First-principles data

r2SCAN run on tetragonal PdNiGe (space group P4/nmm), As_Ni center, 1/8 substitution finished: D(E) averaged from about 0.4 eV below to about 0.4 eV above E_F = 0.434 states/eV per atom
PBEsol run on Ru3CuAl6 (space group Amm2) finished: D(E) averaged from about 0.4 eV below to about 0.4 eV above E_F = 0.345 states/eV per atom
HISS run on orthorhombic LaYRu2Zn (space group Imm2), neutral V_Y center, supercell of 30 atoms finished: D(E) averaged from about 0.4 eV below to about 0.4 eV above E_F = 0.427 states/eV per atom
OFR2 run on LiReO3 (space group R3c) finished: D(E) averaged from about 0.4 eV below to about 0.4 eV above E_F = 0.465 states/eV per atom
r2SCAN+rVV10 run on LaCoGa6 (space group P4/mmm), neutral Ga-on-La antisite, 32-atom cell finished: D(E) averaged from about 0.4 eV below to about 0.4 eV above E_F = 0.450 states/eV per atom
HSE06 run on pyrite-type PdSe2, vanadium-on-Pd substitution, 1/8 substitution finished: D(E) averaged from about 0.4 eV below to about 0.4 eV above E_F = 0.476 states/eV per atom
GFN1-xTB (tight binding) run on NbSe2 (space group P63/mmc), Cu substituting for Nb (site 2 of 2), 1 in 12 (remark: doubtful: it relaxed to a cell whose proportions differ from the given one's by over 8%) finished: D(E) averaged from about 0.4 eV below to about 0.4 eV above E_F = 1.019 states/eV per atom
r2SCAN run on cubic Fe7Rh (space group Im-3m) finished: D(E) averaged from about 0.4 eV below to about 0.4 eV above E_F = 0.648 states/eV per atom, spin polarization P close to the Fermi level = -58.28 %, largest on-site spin moment = 2.943 μB
HSE06 run on fluorite-type PtAl2, Cr_Al center, 1/16 substitution finished: D(E) averaged from about 0.4 eV below to about 0.4 eV above E_F = 0.332 states/eV per atom, spin polarization P close to the Fermi level = 2.01 %, net magnetic moment of the simulation cell (spin only) = 3.747 μB, largest on-site spin moment = 3.756 μB
HSE12s run on trigonal Hf2TaS5Te (space group P3m1), neutral Hf_i center, supercell of 36 atoms finished: D(E) averaged from about 0.4 eV below to about 0.4 eV above E_F = 0.221 states/eV per atom
BEEF-vdW run on monoclinic In5GaAs2Sb4 (space group Pm) finished: D(E) averaged from about 0.4 eV below to about 0.4 eV above E_F = 0.495 states/eV per atom
PBEsol run on monoclinic Nb2Rh2AsP (space group P2_1/m) finished: D(E) averaged from about 0.4 eV below to about 0.4 eV above E_F = 0.633 states/eV per atom, VRH shear modulus G = 86.93 GPa, modulus of elasticity (Hill average) = 232.4 GPa, highest phonon frequency at q = 0 for the cell used in the calculation = 398.1 cm-1, excess enthalpy over a mechanical mixture of Pnma NbRhP and Pnma NbRhAs = 0.616 meV/atom, ν_H = 0.337